| Compound | Symmetry | Case | Functional | Remark | Result |
|---|---|---|---|---|---|
| W | #223 | $\mathrm{C_{i}}$ diffusion | r2SCAN+rVV10 + harmonic transition-state theory on rescaled r2SCAN geometries and vibrations | the same calculation in r2SCAN missed its lab check on diffusivities | base-10 logarithm of the diffusivity D (m²/s) at 100 °C -17.6; base-10 logarithm of the diffusivity D (m²/s) at 400 °C -12.7; base-10 logarithm of the diffusivity D (m²/s) at 800 °C -10.4; Arrhenius activation energy E$_a$ of diffusion at 400 °C 0.81 eV; log10 D$_0$ (D$_0$ in m²/s, T = 400 °C) -6.6 |
| α-cristobalite SiO$_2$(101) surface with 4.9 single silanol groups per nm² | - | band of the rock of CH2 bonded to C and N (mixed with the rock of CH3 bonded to C; one mode per cell) at the reacting site before the step O-Hf(NEtMe)(OH)2* + H2O → O-Hf(OH)3* + HNEtMe (earlier: Hf(NEtMe)4 binds at O-H and loses NEtMe as HNEtMe, then H2O replaces the grafted group's NEtMe with OH, releasing HNEtMe (twice)), computational cell 1.6 nm² in area | r2SCAN+rVV10 | such values missed their lab check in r2SCAN+rVV10 | band position (harmonic approximation) 796 cm-1; harmonic wavenumber after deuteration (H → D) 589 cm-1 |
| polar orthorhombic (Pca21) ZrO2 with Nd on 6.25% of the cation sites and compensating vacancies on 1.56% of the O sites | - | (001) film at -2% biaxial strain, one quasi-random Zr30Nd2O63 cell, uniform polarization reversal with the polar and spacer layers swapping roles | r2SCAN+rVV10 | - | average anion displacement during polarization switching, measured against the cations 0.545 Å; path-averaged effective charge of an anion -2.05 e |
| bare m-ZrO$_2$($\bar{1}$11) with adsorbed MoOCl$_4$ | - | associative (non-dissociative) adsorption at 0.75 nm⁻² | ωB97M-V//r2SCAN+rVV10 | not checked against measurements; partly dissociated, with a bond stretched by over 18% | ΔE$_{ads}$ (negative means binding) -3.26 eV |